3C-SiC (F-43m), antimony substituting for carbon, 1E20 defects/cc, defect charge +1, free-carrier scattering off / HSE06 (partly with r²SCAN force constants) + T-matrix and Boltzmann transport (remark: the same calculation in r2SCAN missed its lab check on dopants that give free carriers; the defect's scattering is probably a little low; may not be converged in the phonon mesh) / lattice thermal conductivity at room temperature with a boundary scattering length of 20 nm 29.1 W m⁻¹ K⁻¹ / lattice thermal conductivity at room temperature with a boundary scattering length of 100 nm 61.3 W m⁻¹ K⁻¹ / lattice thermal conductivity at room temperature with a boundary scattering length of 1000 nm 95.2 W m⁻¹ K⁻¹
C (Fd-3m), V on C's site, charge +1, V relaxed off the site, no free-carrier scattering / PBEsol (partly with r²SCAN force constants) + T-matrix and Boltzmann transport (remark: the same calculation in r2SCAN missed its lab check on dopants that give free carriers; from a small supercell, whose images affect the defect strongly) / kL (300 K, defect conc. 1e17 cm⁻³) 2290 W m⁻¹ K⁻¹ / lattice thermal conductivity at room temperature for a defect concentration of 1 × 10¹⁸ cm⁻³ 2130 W m⁻¹ K⁻¹ / lattice heat conductivity for 1 × 10¹⁹ defects per cubic centimeter at room temperature 1450 W m⁻¹ K⁻¹ / lattice thermal conductivity at room temperature for a defect concentration of 1 × 10²⁰ cm⁻³ 571 W m⁻¹ K⁻¹